compound; symmetry; theory; lowest zone-center optical phonon frequency (negative if imaginary) [1/cm]
NbSe2Cl2; C2/m; HSE06+D3; 70.20